First-principles data

Q: What does r²SCAN+U+rVV10 give for potassium tin vanadium fluoride (KSn2VF8) (P-1)?
A: The V spin moment magnitude (with SOC) is 1.51 μB and the total ms (with SOC) is 2.00 μB per formula unit.

Task: estimate the DFT-r2SCAN result for palladium platinum gold oxide (PdPt2AuO6) (Cmmm).
Answer: Au spin moment magnitude (with SOC) 0.39 μB